Simulation summary

MS-B86bl run on ordered Al0.5Ga0.5VO4 in C2/m, monoclinic finished: formation energy from the elements = -2.24 eV/atom
r²SCAN run on TiSi5C6 in P3m1 finished: effective mass of electrons = 1.05 m_e
r2SCAN+SOC run on TiPt6Pd in P4/mmm, at 5 GPa finished: mean density of states in a window of roughly ±0.2 eV centred on E_F = 0.875 states/eV per atom
HSE06 run on Hf4ZrRh in P4/mmm, tetragonal finished: formation energy from the elements = -0.31 eV/atom
GGA-PBEsol run on InAl2N3 in P3m1, trigonal finished: lowest zone-center optical phonon frequency (negative if imaginary) = 60.22 cm^-1
r2SCAN+rVV10 run on Sn2Se in Cmcm, orthorhombic, pressure: 2 GPa finished: mean density of states in a window of roughly ±0.2 eV centred on E_F = 0.053 states/eV per atom
GGA-PBEsol run on Na2YCuI5Br in P1 finished: Hill-averaged shear modulus G_H = 5.04 GPa, E_VRH = 13.35 GPa, VRH Poisson's ratio = 0.325, polycrystalline P-wave velocity = 2.136 km/s, shear sound speed (polycrystalline) = 1.087 km/s
HSE06+D3(BJ) run on BiSAt in P2_1/m, monoclinic finished: effective mass of electrons = 0.20 m_e